Calculated properties

Task: estimate the TPSS result for Zr3Co2PdAl3 (P-62m).
Answer: density of states within about 0.2 eV of the Fermi energy 0.553 states/eV per atom

Task: estimate the LAK result for A15 Nb3Sn (Pm-3n) (+2% biaxial strain in the (001) plane).
Answer: density of states within about 0.2 eV of the Fermi energy 1.091 states/eV per atom

Task: estimate the r2SCAN+SOC result for Nb3Ga2 (P4/mbm).
Answer: density of states within about 0.2 eV of the Fermi energy 0.388 states/eV per atom

Q: What does r2SCAN give for Co2Au2GaSb (P-6m2)?
A: The density of states within about 0.2 eV of the Fermi energy is 0.731 states/eV per atom.

Task: estimate the WC result for CoCu3Al6 (P3m1).
Answer: density of states within about 0.2 eV of the Fermi energy 0.189 states/eV per atom

Q: What does PBEsol give for La2Pt2Pd4B (I4/mmm) (+1% equibiaxial strain in (001))?
A: The density of states within about 0.2 eV of the Fermi energy is 0.479 states/eV per atom, the E_strained − E_unstrained is 2.224 meV atom⁻¹ and the average in-plane normal stress (+ tensile, − compressive) is 1.606 GPa.

Q: What does LDA give for Hf2ZrSe4Te2 (C2/m)?
A: The density of states within about 0.2 eV of the Fermi energy is 0.164 states/eV per atom.

Q: What does mBEEF give for BaLaCoRuO6 (I-4)?
A: The density of states within about 0.2 eV of the Fermi energy is 0.237 states/eV per atom, the spin polarization around the Fermi energy is -99.51 % and the maximum local spin moment is 2.721 μ_B.